At the r²SCAN+rVV10 level, the band of the bend of SiH bonded to three Si (2 modes per cell) at the reacting site after the step SiH4(g) → SiH3* + H* (at neighbouring atoms of two dimers in one row (bare Si and bare Ge)) on pristine Si(001)(2×1) (cell area 2.4 nm²) (remark: not checked against measurements; this method's intensities are noisy on Si and Ge, and weak ones by twofold or more; the product may have lower forms) shows an integrated IR absorption intensity per cell, polarised along the surface normal of 0.2 km/mol.
At the PBEsol level, the band of the Si-O stretch of OH bonded to Si (mixed with the motion of the slab's own bonds; one mode per cell) at the reacting site after the step O-H* + Ru(EtCp)(dmpd) → O-Ru(EtCp)* + Hdmpd (dmpd = 2,4-dimethylpentadienyl) on α-cristobalite SiO2(101) with 4.9 single silanols per nm² (1.6 nm² cell) (remark: not checked against measurements; the product may have lower forms; rough, from few k-points) shows an IR intensity per cell summed over both in-plane directions of 240 km/mol.